Simulation summary

Task: estimate the r²SCAN result for LaCo₂Ga₂ (space group Fmmm).
Answer: net moment 0.00 μB per atom

Task: estimate the r²SCAN result for K₂BiPuO₆ (space group Fm3̄m).
Answer: net moment 0.00 μB per atom